r2SCAN gives the CaPdSeO₆(112̄0) surface in P312 (10.0 Å film) a γ_surf of 1.43 J/m2.